Simulation summary

* rutile hafnia (P42/mnm), -2% uniaxial strain along [100]: WC strain energy 2.071 meV/atom, applied uniaxial stress (σ > 0 for tension) -2.505 GPa